## ordered Ge0.5Si0.5 (Fm-3m)
DFT-LDA results
bulk modulus: 94 GPa

## inverse perovskite Ba3PbO (Pm-3m)
GGA-PBEsol results
bulk modulus: 40 GPa

## Ge2SnN4 (Pm)
PET-OMat-S (machine-learned potential) results
bulk modulus: 106 GPa

## wurtzite indium(III) arsenide
r²SCAN results
bulk modulus: 57 GPa
lab value: InAs (zincblende, F-43m): bulk modulus 60 GPa

## face-centered cubic lanthanum
optB88-vdW results
bulk modulus: 29 GPa
lab value: bulk modulus 24.8 GPa (fcc)

## TaNb2C3 (P-6m2)
r²SCAN results
bulk modulus: 287 GPa

## Fe5Co3PtNi (Amm2)
PET-OMat-S (machine-learned potential) results
bulk modulus: 155 GPa

## MoGeSi (I4mm)
GGA-PBEsol results
bulk modulus: 198 GPa

## Zr3CN2 (I4/mmm)
MACE-MPA-0 (machine-learned potential) results
bulk modulus: 253 GPa

## ordered In0.25Ga0.75Te (P3m1)
PBE+D3(BJ) results
bulk modulus: 26 GPa

## Mg2HgPAs (P3m1)
DFT-LDA results
bulk modulus: 66 GPa

## CsSrI3 (Pm-3m)
PET-OMat-S (machine-learned potential) results
bulk modulus: 13 GPa

## fluorite-type AuGa2
optB86b-vdW results
bulk modulus: 76 GPa

## TiGeO4 (Cmmm), constrained to the SnGeO4 lattice
rigid-ion Morse (force field) results
bulk modulus: 178 GPa

## W2Co2CuAl3 (Pmmm)
PET-OMat-S (machine-learned potential) results
remark: doubtful: it relaxed to a cell whose proportions differ from the given one's by over 8%
bulk modulus: 176 GPa

## La2In3Sn2Pb (Pmmm)
PET-MAD-S 1.6 (machine-learned potential) results
bulk modulus: 43 GPa

## Cr6BSnSi (P-6)
PET-OMat-S (machine-learned potential) results
bulk modulus: 160 GPa

## CoPd3Ni2 (Amm2)
MACE-MPA-0 (machine-learned potential) results
bulk modulus: 171 GPa

## Ag2ScAlO4 (P-6m2)
MACE-MPA-0+D3(BJ) (machine-learned potential) results
bulk modulus: 145 GPa

## ordered Sc0.75Al0.25N (R-3m)
r²SCAN results
bulk modulus: 224 GPa

## fluorite-type PtGa2 (Fm-3m), constrained to the PtAl2 lattice
GGA-PBEsol results
bulk modulus: 139 GPa

## MoPb2 (P6222)
DFT-LDA results
bulk modulus: 113 GPa

## CuAu-ordered silver indium diselenide
SevenNet-l3i5 (machine-learned potential) results
bulk modulus: 44 GPa
lab value: AgInSe2 (chalcopyrite, I-42d): bulk modulus 42 GPa

## cubic cesium lead trichloride
PET-OMat-S (machine-learned potential) results
bulk modulus: 22 GPa
lab value: bulk modulus 20.5 GPa (cubic perovskite, 323 K, adiabatic, from single-crystal constants, pulse ultrasonic elastic constants)